DFT results

AlSc2B6 [#191] by r2SCAN => reflectance at a wavelength of 450 nm 37 %, reflectance at a wavelength of 550 nm 34 %, reflectance at a wavelength of 633 nm 29 %, reflectance at a wavelength of 650 nm 31 %
KEuPS4 [P21/m] by HSE06 => computed energy gap 2.1 eV
Al4Pt3PdCa2 [#115] by r2SCAN => C11 137 GPa, C12 80.0 GPa, C13 106 GPa, C33 143 GPa, C44 34.2 GPa, C66 10.0 GPa
In2Pd5Ba [#71] by r2SCAN => atomic volume 21 A^3/atom
TlLiCsCl3 [#11] by r2SCAN+rVV10 => mean net atomic charge of Cs from Bader analysis 0.86 e, mean net atomic charge of Li from Bader analysis 0.90 e, mean net atomic charge of Tl from Bader analysis 0.72 e, mean net atomic charge of Cl from Bader analysis -0.83 e
NbCrSi [Pnma] by r2SCAN => EFG tensor eigenvalue Vzz for Nb 3.48 ×10²¹ V/m², electric field gradient asymmetry η at the niobium nucleus 0.33, magnitude of the Nb quadrupole coupling constant 26.9 MHz, highest Nb NQR frequency 4.45 MHz, EFG tensor eigenvalue Vzz for Cr 2.19 ×10²¹ V/m², electric field gradient asymmetry η at the chromium nucleus 0.48
Ni2Zr2Si3 [#63] by r2SCAN => bare intraband plasma frequency ħω_p 2.23 eV, minimum unscreened plasma energy over polarizations 1.60 eV, lowest volume plasmon energy Ep 18.40 eV, percentage of solar radiation absorbed by an opaque slab 46 %, visible transmittance T_vis at a film thickness of 10 nm 22 %, hyperbolic window width 0.00 eV
AuS2O6F2 [#2] by r2SCAN+rVV10 shifted to the HSE06 gap => refractive index at 589 nm at 35° to the c axis 1.58, principal refractive index at 589 nm (53° from b) 1.75, refractive index at 589 nm for light polarized at 12° to a 1.95
monazite-type bismuth phosphate [#14] by r2SCAN => C46 -13.0 GPa
AlGaMgTe3Se [#1] by r2SCAN+SOC => valence-band spin splitting 21 meV, α (VB spin splitting) 0.28 eV Å, spin splitting of the conduction band 0.00 meV, spin-splitting parameter α of the conduction band 0.17 eV Å
SnCo2U2 [#127] by r2SCAN => electronic DOS at the Fermi energy 1.01 per eV per atom
ThP2O6F2 [P-3m1] by r2SCAN+rVV10 => per-atom electron population of the occupied O(2p) states 4.9, VBM-referenced center of mass of the occupied O 2p partial DOS -2.40 eV, per-atom electron population of the occupied F(2p) states 5.5, VBM-referenced center of mass of the occupied F 2p partial DOS -4.83 eV
C9H18N2O3S [#4] by HSE06 => computed minimum vertical gap between the valence and conduction bands 6.30 eV, computed Eg (with SOC) 6.26 eV
In2GeTe4 [#121] by r2SCAN+rVV10 => computed Eg (with SOC) 0.00 eV
TiNi12Ge3 [P4/mmm] by r2SCAN => plasma energy ħω_p 1.78 eV, rms Fermi velocity ⟨v_F²⟩^(1/2) 1.59 ×10⁵ m/s, product of electrical resistivity ρ and carrier mean free path λ 28.1 ×10⁻¹⁶ Ω m², smallest intraband plasma frequency 1.54 eV, largest principal plasma frequency 1.89 eV, electrical resistivity times electron mean free path (ρ·λ) for transport along the best axis 26.3 ×10⁻¹⁶ Ω m²
U2PaK3As6 [#12] by r2SCAN+rVV10 => magnitude of the U spin magnetic moment with spin-orbit coupling 1.47 μB
MoLiKCl6 [#9] by r2SCAN+U+rVV10 => electron effective mass m* 47.00 m0
Tl2EuNa [#225] by r2SCAN => magnetic moment 0.0 μ_B/atom
La8Au2In [C2/m] by r2SCAN => partial DOS of La 5d states at EF per eV and La atom 0.83, partial DOS of La 4f states at EF per eV and La atom 0.094, partial DOS of Au 5d states at EF per eV and Au atom 0.073, partial DOS of In 5s states at EF per eV and In atom 0.022, partial DOS of In 5p states at EF per eV and In atom 0.38
OsSr2TlO6 [#1] by HSE06 => computed energy gap 0.9 eV
MgHfAuIn [P4mm] by r2SCAN => hyperbolic window width 0.00 eV, average imaginary part of the interband relative permittivity (800–2500 nm) 34
AmAlTeO6 [#163] by r2SCAN => fully spin-polarised energy range at the top of the valence band 2.24 eV, energy of the other spin channel's band edge above the conduction band minimum 1.48 eV
Ba2Pt3RhO12 [R-3m] by r2SCAN => formation energy from the elements -1.2 eV per atom
AgAsF6 [R-3] by r2SCAN => in-plane electron effective mass m*ab 0.66 m0, electron effective mass along [001] 0.61 m0